First-principles data

1. NiNbSi (No. 74): BEEF-vdW formation energy -0.64 eV/atom
2. InPdLi2 (No. 216): PET-OMat-S (machine-learned potential) formation energy -0.50 eV/atom
3. RuBi2TiO6 (No. 146): HSE formation energy -1.58 eV/atom
4. K2H2Te (No. 15): r²SCAN formation energy -0.74 eV/atom
5. MgIn7 (Fm-3m): AM05 (remark: doubtful: it includes the strain energy of another functional's geometry) formation energy -0.03 eV/atom
6. TaZrI6 (No. 162): r²SCAN+D3(BJ) (remark: doubtful: a missing or small moment may come from starting with too little spin, or none) formation energy -1.01 eV/atom
7. ZnSn2Pb3Te6 (No. 12): GGA-PBEsol formation energy -0.28 eV/atom
8. CuLi7 (No. 69): HSE formation energy 0.01 eV/atom
9. Zn3AuCa (No. 107): HSE formation energy -0.36 eV/atom
10. Mg3Co2 (No. 164): PET-OMat-S (machine-learned potential) formation energy 0.24 eV/atom
11. Zn2HgTe3 (No. 9): LDA (remark: doubtful: it includes the strain energy of another functional's geometry) formation energy -0.27 eV/atom
12. Al5P2AsSb2 (I-4m2): PBEsol+D3 formation energy -0.32 eV/atom
13. Lu2YAs3 (No. 139): r²SCAN formation energy -1.75 eV/atom
14. ordered Sn0.4Si0.2Ge0.4 (No. 160): HSE (remark: doubtful: it includes the strain energy of another functional's geometry) formation energy 0.12 eV/atom
15. PdBaBN (No. 129): HSE (remark: doubtful: it includes the strain energy of another functional's geometry) formation energy -0.86 eV/atom
16. HgNi2Co (No. 123): WC formation energy 0.10 eV/atom